First-principles data

Task: estimate the r2SCAN+U result for CaFe2WSb(PO4)6 in #1.
Answer: density 3.78 g/cm³ and energy above competing phases 2 meV/atom

Q: What does r2SCAN+rVV10 give for InNbMoO7 in #29?
A: The volume is 12.2 Å³/atom.

Q: What does DFT-r2SCAN give for Gd2YMg2Si3O11N in #82 (remark: the magnetic order is undecided)?
A: The largest atomic moment is 6.87 μB.

Q: What does r2SCAN+U give for Ba5V5O14(201) in #164?
A: The adsorption energy of H on an anion is -0.22 eV.

Task: estimate the DFT-r2SCAN result for Zr4NbSi4 in #62.
Answer: density 5.88 g/cm³, energy above competing phases -5 meV/atom, cohesive energy 6.27 eV/atom and states at Fermi level 0.37 per eV per atom

Task: estimate the DFT-r2SCAN result for Tl2ZnO4(100) in #227.
Answer: surface energy 0.77 J/m2

Task: estimate the DFT-r2SCAN result for ZnSi2N2 in #61.
Answer: shear modulus 40 GPa and Young's modulus 91 GPa

Task: estimate the r2SCAN+rVV10 result for KGaGe4Se10 in #82.
Answer: shear modulus 6 GPa and Young's modulus 16 GPa

Task: estimate the DFT-r2SCAN result for the (102) surface of Pt2SnSb in Pmmn.
Answer: work function 4.72 eV

Task: estimate the DFT-r2SCAN result for Ba2LaW2N6 in #139.
Answer: formation energy -1.15 eV/atom

Q: What does DFT-r2SCAN give for Sr2Al2C2O in #166?
A: The electronic permittivity by r2SCAN is 6.43.

Q: What does DFT-r2SCAN give for Mn4AlSb4 in #87?
A: The shear modulus is 18 GPa and the Young's modulus is 47 GPa.

Task: estimate the DFT-r2SCAN result for ScNiAl in #74.
Answer: mean energy of a set of vacancies 1.92 eV

Q: What does r2SCAN+rVV10 give for Nb12Sb7Te21 in #160?
A: The shear modulus is 70 GPa and the Young's modulus is 170 GPa.

Q: What does DFT-r2SCAN give for Zr3SbO8(100) in #1?
A: The surface energy is 0.07 J/m2.

Q: What does r2SCAN+rVV10 give for Cs3Ga2AlTe6 in #140?
A: The net magnetic moment is 0.00 μB/atom.

Task: estimate the DFT-r2SCAN result for Ba3HfNb4O15 in #100.
Answer: volume 14.1 Å³/atom

Task: estimate the DFT-r2SCAN result for Ta5Ge6 in P-1 (no spin).
Answer: density 11.72 g/cm³, cohesive energy 5.83 eV/atom and states at Fermi level 0.397 per eV per atom

Task: estimate the DFT-r2SCAN result for Ti3Os2Bi2 in #139.
Answer: bulk modulus 61 GPa

Q: What does r2SCAN+rVV10 give for the (101) surface of CaSnSe2 in I41/amd?
A: The surface energy is 0.51 J/m2.

Task: estimate the HSE06+D3 result for SiTe2 in #14.
Answer: calculated least direct gap 1.50 eV, calculated band gap with spin-orbit coupling 0.81 eV, density 5.11 g/cm³ and energy above competing phases 14 meV/atom
Measurements on SiTe2 (CdI2 type, P-3m1) find a density of 4.39 g/cm³ (pycnometry).

Task: estimate the r2SCAN+rVV10 result for Nb2Se3 in P63/mmc.
Answer: density 6.94 g/cm³, energy above competing phases 25 meV/atom, cohesive energy 5.35 eV/atom and states at Fermi level 0.30 per eV per atom
Measurements on Nb2Se3 (Mo2S3 type, P21/m) find a density of 7.012 g/cm³ (X-ray density, X-ray diffraction).

Q: What does r2SCAN+U give for FeO in #15?
A: The magnetisation is 0.00 T and the lead of parallel spins over the best other order is -26 meV per magnetic atom.

Q: What does r2SCAN+rVV10 give for ZnAl2S4 in Fd-3m?
A: The density is 3.30 g/cm³, the energy above competing phases is -40 meV/atom and the cohesive energy is 4.28 eV/atom.
As measured, it has a density of 3.3 g/cm³ (spinel, experimental density).

Task: estimate the DFT-r2SCAN result for Ba24IrO(BO2)(BO3)7P7 in #8.
Answer: bulk modulus 43 GPa

Q: What does DFT-r2SCAN give for BeB6C(31-1) in #12?
A: The surface energy is 2.74 J/m2.

Q: What does DFT-r2SCAN give for Sr2PdSe in #141?
A: The formation energy is -1.35 eV/atom.

Q: What does DFT-r2SCAN give for SrLaScIrSiO3 in #129?
A: The volume is 16.0 Å³/atom.

Q: What does r2SCANh give for RbOCN in #46?
A: The net magnetic moment is 0.00 μB/atom.

Task: estimate the r2SCAN+rVV10 result for GeTeSe in #33.
Answer: formation energy -0.13 eV/atom

Task: estimate the DFT-PBEsol result for PdW2N3 in #187.
Answer: volume 10.9 Å³/atom

Q: What does r2SCAN+rVV10 give for HgMnTe2 in #115?
A: The volume is 32.6 Å³/atom.